Simulation summary

Crystal	Symmetry	System	Method	Result
B1 C5 Hf3 Ta3	Cm	+1.6% biaxial (001) strain at constant perpendicular cell length	PET-OMat-S (machine-learned potential)	energy relative to the unstrained cell 11.78 meV/atom; mean in-plane stress, positive in tension 9.549 GPa
O6 Re1 Sc1 Sr2	Fm-3m	+2.25% biaxial (001) strain at constant perpendicular cell length	SevenNet-l3i5 (machine-learned potential)	energy relative to the unstrained cell 14.44 meV/atom; mean in-plane stress, positive in tension 7.316 GPa
Fe2SSe	-	sheet, +3% uniaxial strain along a shortest lattice vector, other dimensions held	PBEsol	energy relative to the unstrained cell 6.547 meV/atom; uniaxial stress, positive in tension 2.372 N/m
Al2 La1 O6 Y1	P4/mmm	uniaxial strain ε = +0.8% along [001]	PBEsol	energy relative to the unstrained cell 0.577 meV/atom; uniaxial stress, positive in tension 2.456 GPa